DFT results

- TiCoNiGe (F-43m): r2SCAN meta-GGA Bader volume averaged over Ti sites 9.3 Å³, Bader volume averaged over Co sites 12.7 Å³, Bader volume averaged over Ni sites 12.6 Å³, Bader volume averaged over Ge sites 15.0 Å³
- triclinic BaAgCoF6 (P1, triclinic): r²SCAN+U Bader volume averaged over Ag sites 18.8 Å³, Bader volume averaged over Ba sites 21.8 Å³, Bader volume averaged over Co sites 7.2 Å³, Bader volume averaged over F sites 12.7 Å³
- La2Pt6Al (P-3m1): r2SCAN meta-GGA Bader volume averaged over La sites 18.8 Å³, Bader volume averaged over Pt sites 21.4 Å³, Bader volume averaged over Al sites 5.4 Å³
- monoclinic K2AgI4 (P2_1/m, monoclinic): r²SCAN+rVV10 Bader volume averaged over K sites 22.2 Å³, Bader volume averaged over Ag sites 23.3 Å³, Bader volume averaged over I sites 49.7 Å³
- B2 CsAu: r2SCAN meta-GGA Bader volume averaged over Cs sites 35.9 Å³, Bader volume averaged over Au sites 42.1 Å³
- AgIn6Sn3 (P21/m): r2SCAN meta-GGA Bader volume averaged over Ag sites 22.0 Å³, Bader volume averaged over In sites 25.4 Å³, Bader volume averaged over Sn sites 30.0 Å³
- tetragonal Cu4Zn3Ga (P4/mmm, tetragonal): r2SCAN meta-GGA Bader volume averaged over Cu sites 12.7 Å³, Bader volume averaged over Zn sites 12.2 Å³, Bader volume averaged over Ga sites 13.5 Å³
- monoclinic Ti4Co2In5 (P2/m, monoclinic): r2SCAN meta-GGA Bader volume averaged over Ti sites 11.7 Å³, Bader volume averaged over Co sites 16.5 Å³, Bader volume averaged over In sites 23.6 Å³
- CsCl-type SrS: r2SCAN meta-GGA Bader volume averaged over Sr sites 18.4 Å³, Bader volume averaged over S sites 30.2 Å³
- monoclinic CsBa2YBr8 (P2/m, monoclinic): r²SCAN+rVV10 Bader volume averaged over Cs sites 38.0 Å³, Bader volume averaged over Ba sites 29.0 Å³, Bader volume averaged over Y sites 15.0 Å³, Bader volume averaged over Br sites 40.6 Å³
- orthorhombic BaPt5Sn3 (Cmcm, orthorhombic): r2SCAN meta-GGA Bader volume averaged over Ba sites 27.2 Å³, Bader volume averaged over Pt sites 22.9 Å³, Bader volume averaged over Sn sites 18.0 Å³
- triclinic BiNiO3 (P-1, triclinic): r²SCAN+U Bader volume averaged over Bi sites 15.1 Å³, Bader volume averaged over Ni sites 8.8 Å³, Bader volume averaged over O sites 11.7 Å³